Simulation summary

| crystal | symmetry | case | method | remark | smallest-magnitude principal value of the ¹⁷O hyperfine tensor [MHz] | intermediate-magnitude principal value of the ¹⁷O hyperfine tensor [MHz] | largest-magnitude principal value of the ¹⁷O hyperfine tensor [MHz] | A$_{iso}$^core(¹⁷O) [MHz] |
|---|---|---|---|---|---|---|---|---|
| monoclinic hafnium dioxide | - | Ag$_\text{Hf}$ center, charge +2, spin 1/2, about C1 symmetry, nucleus: O with 1 Ag at 2.10 Å and 3 Hf at 2.23 to 2.50 Å, 2.56 Å from the atom with the most spin | HSE06 | - | -1.73 | -8.09 | -36.0 | 11.2 |
| monoclinic gallia | - | Cl$_\text{O}$–Mg$_\text{Ga}$ complex, charge +1, spin 1/2, on the O site with 3 Ga at a mean 1.91 Å and the Ga site with 6 O at a mean 2.00 Å, about C1 symmetry, nucleus: O with 2 Ga at 1.92 to 2.09 Å and 1 Mg at 2.17 Å, with the most spin | HSE06 | - | 75.6 | 78.1 | -311 | 110 |
| rutile germanium oxide | P4$_{2}$/mnm | As$_\text{Ge}$–N$_\text{O}$ complex, charge +1, spin 1/2, about Cs symmetry, nucleus: O with 1 As at 1.85 Å and 2 Ge at 1.94 Å, 2.43 Å from the atom with the most spin | HSE06 | - | 1.96 | 5.77 | 7.16 | 0.12 |
| rutile TiO2 | P42/mnm | Pt on Ti's site, charge +1, spin 1/2, about C1 symmetry, nucleus: O with 1 Pt at 1.97 Å and 2 Ti at 1.98 Å, 2.76 Å from the atom with the most spin | HSE06 | - | 2.97 | 3.49 | -8.13 | 2.56 |
| alpha-aluminium oxide | R-3c | Ga$_\text{Al}$–N$_\text{O}$ complex, charge 0, spin 1/2, about C1 symmetry, nucleus: O with 4 Al at 1.86 to 1.97 Å, 2.83 Å from the atom with the most spin | HSE06 | - | -0.89 | -0.91 | -8.57 | 1.80 |
| magnesia | - | Ti$_\text{Mg}$ center, charge 0, spin 1, about C2h symmetry, nucleus: O with 5 Mg at 2.07 to 2.12 Å and 1 Ti at 2.14 Å, 2.14 Å from the atom with the most spin, mean of 4 alike | HSE06 | - | -2.51 | 2.75 | 3.25 | 0.64 |
| HZO | Pc | C$_\text{O}$–Y$_\text{Hf}$ complex, polar orthorhombic phase, Hf and Zr in alternate (001) planes, charge 0, spin 1/2, on the O site with 2 Hf and 2 Zr at a mean 2.19 Å, about C1 symmetry, nucleus: O with 2 Zr at 2.03 to 2.17 Å and 1 Hf at 2.11 Å, 2.69 Å from the atom with the most spin | HSE06 | this charge is never the stable one | -6.93 | -7.02 | -22.4 | 3.90 |
| HfSiO4 | I41/amd | P on Si's site next to Ti on Hf's site, charge -1, spin 1, about Cs symmetry, nucleus: O with 1 Si at 1.61 Å, 1 Hf at 2.13 Å and 1 Ti at 2.22 Å, 2.22 Å from the atom with the most spin | HSE06 | - | 3.08 | 3.28 | 3.88 | -0.01 |
| baddeleyite (zirconium oxide) | - | Ge$_\text{Zr}$–Si$_\text{Zr}$ complex, charge -1, spin 1/2, about C1 symmetry, nucleus: O with 3 Zr at 2.12 to 2.19 Å, 2.57 Å from the atom with the most spin | HSE06 | this charge is never the stable one | -59.8 | -60.1 | -98.5 | 9.95 |
| cubic Y2O3 | Ia-3 | Al on Y's site next to Hf on Y's site, charge 0, spin 1/2, on the Y site with 6 O at a mean 2.28 Å and the Y site with 6 O at a mean 2.28 Å, about C1 symmetry, nucleus: O with 1 Hf at 2.08 Å and 3 Y at 2.27 to 2.33 Å, 4.16 Å from the atom with the most spin | HSE06 | - | -11.9 | -12.1 | -19.2 | 1.33 |
| hexagonal lanthanum(III) oxide | - | Zr$_\text{La}$ center, charge 0, spin 1/2, about Cs symmetry, nucleus: O with 1 Zr at 2.15 Å and 3 La at 2.32 to 2.37 Å, 2.15 Å from the atom with the most spin | HSE06 | this charge is never the stable one | -0.34 | -0.50 | -18.5 | 4.52 |
| zinc(II) oxide | - | Ag$_\text{Zn}$–Al$_\text{Zn}$ complex, charge +1, spin 1/2, about C1 symmetry, nucleus: O with 3 Zn at 1.97 to 1.99 Å and 1 Ag at 2.12 Å, 2.12 Å from the atom with the most spin | HSE06 | - | -6.11 | -6.23 | -139 | 38.4 |